{"formula": "tetragonal ordered Hf0.5Zr0.5N(001) slab", "sg": "I4_1/amd", "case": "9.1 Å film", "xc": "PET-OMat-S (machine-learned potential)", "E_surf [J/m²]": 1.15}
{"formula": "tetragonal AlZn2Ni3(101) slab", "sg": "P4/mmm", "case": "10.7 Å film", "xc": "MACE-MPA-0 (machine-learned potential)", "E_surf [J/m²]": 1.88}
{"formula": "chalcopyrite SnZnAs2(110) slab", "sg": "I-42d", "case": "4.1 Å film", "xc": "rSCAN", "remark": "doubtful: it includes the strain energy of another functional's geometry", "E_surf [J/m²]": 0.55}
{"formula": "VTaC2", "sg": "R-3m", "case": "(11-20) surface, 6.2 Å film", "xc": "r2SCAN meta-GGA", "remark": "doubtful: it includes the strain energy of another functional's geometry", "E_surf [J/m²]": 3.36}
{"formula": "white tin (Sn)", "case": "(100) surface plane, 11.6 Å film", "xc": "PET-OMat-S (machine-learned potential)", "E_surf [J/m²]": 0.37, "observed": "Sn (I41/amd): mean surface energy 0.68 J/m² (at the melting point)"}
{"formula": "orthorhombic PtSi(001) slab", "sg": "Pnma", "case": "9.0 Å film", "xc": "DFT (PBE)", "E_surf [J/m²]": 1.45}
{"formula": "B20 NiSi", "sg": "P213", "case": "(001) surface, 6.7 Å film", "xc": "WC", "remark": "doubtful: it includes the strain energy of another functional's geometry", "E_surf [J/m²]": 1.25}
{"formula": "rhombohedral ordered Cd0.4Zn0.6S(11-20) slab", "sg": "R3m", "case": "7.8 Å film", "xc": "DFT (PBEsol)", "E_surf [J/m²]": 0.40}